Simulation summary

SOGGA predicts that CrV$_{2}$TiN$_{4}$ [#74] (Imma ordering, 46% unlike pairs) (remark: doubtful: it includes the strain energy of another functional's geometry) has an E$_{f}$ of -1.22 eV per atom.

r2SCAN+D3(BJ) gives Ga$_{2}$Pd$_{5}$Sr [#71] (under biaxial strain of -1.2% in the (100) plane) an average DOS within approximately ±0.2 eV of the Fermi level of 0.277 states/eV per atom.

rev-vdW-DF2 predicts that SeTe [#12] (+2% biaxial strain parallel to (001), zero out-of-plane strain) has an average DOS within approximately ±0.2 eV of the Fermi level of 0.362 states/eV per atom, a ⟨v$_{F}$⟩ of 7.203 10⁵ m/s, a strain energy of 6.576 meV per atom and an average in-plane stress (σ$_{xx}$ + σ$_{yy}$)/2 (tensile > 0) of 1.701 GPa.

DFT (PBEsol) predicts that Zn$_{5}$Fe [#65] has a V/N of 13.0 Å³ per atom.

HSE06+BSE gives CdI2-type SiS$_{2}$ [#164] a binding energy of the lowest Q = 0 exciton of 0.304 eV.

r2SCAN meta-GGA gives NbTaN$_{2}$ [#25] (Pmm2 ordering, 33% unlike pairs) a lattice constant a of 2.912 Å, a b lattice parameter of 9.034 Å, a length of lattice vector c of 10.44 Å, a crystal density of 10.95 g/cm3 and a mean NN distance of 2.082 Å.

EAM (force field) predicts that NiPtCo$_{5}$Fe$_{5}$ [#44] has a G$_{VRH}$ of 70.14 GPa, a modulus of elasticity (Hill average) of 188.4 GPa, a ν$_{VRH}$ of 0.343, an isotropic aggregate V$_{P}$ of 5.401 km s⁻¹, a S-wave velocity of the polycrystalline material of 2.639 km s⁻¹ and a Θ$_{D}$ (elastic) of 392.4 K.

TASK predicts that IrAl8 [I4/mmm] (-0.75% biaxial strain in the (110) plane) has a calculated bandgap of 0.00 eV.

MGGAC predicts that AuSr$_{2}$O$_{2}$I [#166] has a calculated bandgap of 2.89 eV.

r2SCAN meta-GGA gives TaC [#194] (starting prototype: wurtzite) a crystal density of 12.24 g/cm3, a mean NN distance of 2.140 Å, a lattice constant a of 3.706 Å, a length of lattice vector c of 4.401 Å and a shortest Ta nearest-neighbor distance of 2.140 Å. Experiment gives TaC (Fm-3m) a density of 14.48 g/cm³ (theoretical density).

rev-vdW-DF2 gives MgSr$_{2}$Cl$_{6}$ [#12] a calculated bandgap of 4.23 eV.

HSE06@PBE gives GeSi$_{13}$ [#8] a calculated bandgap of 1.11 eV.

HSE06 hybrid DFT gives CuZn$_{3}$O [#221] (remark: doubtful: it includes the strain energy of another functional's geometry) an E$_{f}$ of -0.08 eV per atom.

r2SCAN meta-GGA gives NiRhLa$_{2}$B$_{2}$N$_{2}$ [#115] a lattice constant a of 3.774 Å, a length of lattice vector c of 7.567 Å, a crystal density of 7.536 g/cm3 and a mean NN distance of 1.910 Å.

r2SCAN meta-GGA gives Mo$_{3}$Nb$_{3}$SiGe [#146] a V/N of 15.7 Å³ per atom.

DFT (PBEsol) gives Ta5W2 [C2/m] (-1% biaxial strain in the (001) plane) a V/N of 16.8 Å³ per atom.

DFT (PBEsol) gives PtCoBa$_{2}$N [#123] (remark: not the ground state; doubtful) a frequency of the lowest Γ-point optical mode (negative values denote imaginary frequencies) of 43.25 cm-1.

mBJ predicts that Cd$_{3}$MgSe$_{4}$ [#160] has an electron effective mass m* of 0.20 m_0.

SevenNet-l3i5 (machine-learned potential) predicts that BiCdBaF [#129] has an E$_{f}$ of -1.76 eV per atom.

r2SCAN meta-GGA predicts that NiPt$_{6}$Fe [#123] (under biaxial strain of +1% in the (001) plane) (remark: doubtful) has a spin polarisation near the Fermi level of -20.32 %.

HSE06 hybrid DFT gives K$_{3}$SF [#221] a V/N of 25.8 Å³ per atom.

GAM predicts that Ru4Pd5 [I4/mmm] has a V/N of 14.9 Å³ per atom.

AM05 gives Cd$_{6}$S$_{2}$SeTe$_{3}$ [#8] a directionally averaged hole effective mass (harmonic mean) of 0.166 m_0.

SCAN predicts that AgNCO [R3m] has a calculated bandgap of 1.96 eV.